First-principles data

Within HSE06+D3, ScSn2SbS6 (P1) is found to have a V/N of 22 Å3/atom.
Within a test of r2SCAN's magnetic order (no splitting calculated), tetragonal Fe1 Li1 N2 Sr2 (P4$_2$/mmc) (remark: not an altermagnet) is found to have an average altermagnetic spin splitting (HSE06) of 0.000 eV.
the monoclinic Ga1 Mn6 Nb6 Si4 Zn1 (20$\bar{1}$) surface (C2/m) was studied in DFT-r2SCAN, where its γ$_{surf}$ equals 2.3 J m-2.
The (11-23) surface of Sr3V2O8 (R-3m) was studied in DFT-r2SCAN, where its γ$_{surf}$ equals 0.8 J m-2.
Within DFT-r2SCAN, hexagonal Ge1 Pd6 Sb2 (P$\bar{6}$2m) is found to have a shear modulus of 25 GPa and a Young's modulus of elasticity of 70 GPa.
rhombohedral Ag1 As1 O3 (R$\bar{3}$) was studied in DFT-r2SCAN, where its compression modulus equals 128 GPa.
Within DFT-r2SCAN, cubic Al9 Ga6 Ni1 Sc16 (Fm$\bar{3}$m) is found to have a maximum local magnetic moment of 0.79 μB, a J$_s$ of 0.00 T, a magnitude of the spin polarization at the Fermi level of 0.00 % and an energy by which FM order is favored over the best competing order of -36 meV per magnetic atom.
triclinic Bi2 Cu1 In1 O6 (P$\bar{1}$) was studied in r2SCAN+rVV10, where its heat of formation equals -1.3 eV/atom.
Within HSE06 under pressure (with r2SCAN's cells and pressures), K2Na2CdP2 (R-3m) is found to have a dE_g/d ln V of the lowest direct gap (HSE06) of -2.66 eV.
Within DFT-r2SCAN, cubic Ni1 Sb1 Y1 (F$\bar{4}$3m) is found to have a relative energy of the ZrBeSi-type structure of 91 meV/atom.
Ga3AlO6 (Pna21) was studied in DFT-r2SCAN, where its heat of formation equals -2.4 eV/atom.
monoclinic As3 Co1 Cr2 V1 (C2/m) was studied in r2SCAN+rVV10, where its V/N equals 15 Å3/atom.
Zr3MnC (P4/nmm) was studied in DFT-r2SCAN, where its shear modulus equals 71 GPa and its Young's modulus of elasticity equals 178 GPa.
Within r2SCAN+U+rVV10, monoclinic Cl1 Co2 F3 (P2/m) is found to have a heat of formation of -2.0 eV/atom.
BaLa5Ir3 (Pnma) was studied in DFT-r2SCAN, where its mass per unit volume equals 7.34 g/cm³, its formation energy with respect to competing phases equals 9 meV/atom, its cohesive energy per atom equals 5.42 eV/atom and its density of states at the Fermi level equals 0.69 per eV per atom.
Within a learned potential, Reuss's bound at 300 K, on a structure that the potential relaxed and DFT didn't, orthorhombic YAlO$_3$ is found to have a Reuss bulk modulus at 300 K from a machine-learning interatomic potential of 206.2 GPa. As measured, it has a bulk modulus of 192 GPa.